According to rev-vdW-DF2, the reaction Mo(CH2CHCH2)Cp(CO)2* → Mo(CH2CCH2)Cp(CO)2* + H* on Mo(321) precovered with 10.8 H per nm² (1.67 nm² cell) (remark: the barrier may be too low, as DFT didn't follow the whole path) has a d_TS(C-H), breaking bond of 1.50 Å, an imaginary frequency of the transition state (magnitude, rigid slab) of 565 cm-1, a net Bader charge on the adsorbate in the activated complex of -2.60 e and a zero-point energy contribution to the forward activation barrier of -0.06 eV. According to rev-vdW-DF2, the reaction CH4* → CH3* + H* on Al-terminated D023-ZrAl3(110) has a d_TS(C-H), breaking bond of 1.52 Å, an imaginary frequency of the transition state (magnitude, rigid slab) of 1279 cm-1, a net Bader charge on the adsorbate in the activated complex of -0.86 e and a zero-point energy contribution to the forward activation barrier of -0.15 eV. According to rev-vdW-DF2, the reaction Ru(C6H6)* → Ru(cyclo[CCHCHCHCHCH])* + H* on Ru/Si-terminated CsCl-type RuSi(110) precovered with 14.4 Si per nm² (0.97 nm² cell) (remark: the surface itself rearranges; the barrier may be too low, as DFT didn't follow the whole path) has a d_TS(C-H), breaking bond of 1.73 Å, an imaginary frequency of the transition state (magnitude, rigid slab) of 578 cm-1, a net Bader charge on the adsorbate in the activated complex of -1.09 e and a zero-point energy contribution to the forward activation barrier of -0.16 eV. According to rev-vdW-DF2, the reaction Cu(P(CH3)3)(Cp)* → Cu(cyclo[CCHCHCHCH])(P(CH3)3)* + H* on Al/Cu-terminated η2-CuAl(001) (axes b < c < a) has a d_TS(C-H), breaking bond of 1.63 Å, an imaginary frequency of the transition state (magnitude, rigid slab) of 1067 cm-1, a net Bader charge on the adsorbate in the activated complex of -1.06 e and a zero-point energy contribution to the forward activation barrier of -0.19 eV.